DFT results

HSE run on C12O12Ru4S4 (I-43m), at 4.5 GPa (remark: doubtful) finished: hole mass (harmonic mean over directions) = 4.216 m_e
GGA-PBEsol run on Cu2Tl2SiGeSe8 (C2) finished: volume = 25.3 Å³/atom
LDA+SOC run on MoSn2 (Fddd) finished: density of states within about 0.4 eV of the Fermi level = 0.530 states/eV per atom
LDA run on NiFe2Se4 (C2/m), -2.25% biaxial strain in the (001) plane finished: computed band gap = 0.00 eV
vdW-DF-cx run on NaS (Cmce), +1.5% shear strain between [100] and [010] finished: mean electron effective mass = 0.63 m_e
HSE run on CuHg2InSe4 (Cm) finished: computed smallest direct gap = 0.235 eV
rVV10 run on C7H10O5 (P1), at 4 GPa (remark: without LO-TO splitting) finished: highest zone-center phonon frequency = 3116 cm-1
optPBE-vdW run on Pt4Cu3 (I4/mmm), on the lattice of Au4Cu3 finished: density of states within about 0.2 eV of the Fermi level = 1.337 states/eV per atom
MS-B86bl run on MnNi2As (P4/mmm), -0.8% biaxial strain in the (001) plane finished: net magnetic moment = 0.03 μB/atom
r²SCAN run on Ti2Fe2Rh2GaAl (P-4m2) finished: computed band gap = 0.21 eV
r²SCAN run on Ni2Al3 (I4/mmm) finished: bulk modulus = 155 GPa
MVS run on NbAl3 (Pmm2) finished: density of states within about 0.2 eV of the Fermi level = 0.292 states/eV per atom, mean Fermi velocity = 3.953 10⁵ m/s
r²SCAN run on MgAlInS2Te2 (C2) finished: mean electron effective mass = 0.28 m_e
GGA-PBEsol run on Zr2IrCo (R-3m), +0.75% shear strain between [110] and [001] finished: net magnetic moment = 0.00 μB/atom
HSE run on Sn2GeZnO4 (Pm) finished: computed smallest direct gap = 1.760 eV, hole mass (harmonic mean over directions) = 0.490 m_e
SOGGA run on Pb3SnS4 (C2/m), C2/m order with 46% unlike pairs finished: energy relative to the C2/m order with 42% unlike pairs = 0.682 meV/atom